Calculated properties

Formula; Space group; Case; Method; Remark; VBM depth below vacuum [eV]
Pt4S5Se5Zr; Cm; 2D sheet, 1 monolayer; r²SCAN+D3(BJ); doubtful; 5.97
Cs3H2F; I4/mmm; (110) surface, 6.1 Å film; hybrid DFT (HSE06); -; 3.64
O6Os2Sr (10-11); P-31m; d_slab = 6.8 Å; hybrid DFT (HSE06); -; 4.57
Cl2KTl (11-20); R3m; d_slab = 8.7 Å; DFT-PBEsol; -; 5.51
BiNbO4; I41/a; (001) surface, 8.4 Å film; vdW-DF3-opt2; -; 7.32
Pb3SnSSe3; Cm; (010) surface, 6.4 Å film; DFT-PBEsol; -; 4.39
AuLiS2 (010); C2/m; d_slab = 12.4 Å; hybrid DFT (HSE06); -; 5.12
Fr5HF4; I4/m; (100) surface, 9.7 Å film; DFT-PBEsol; -; 2.91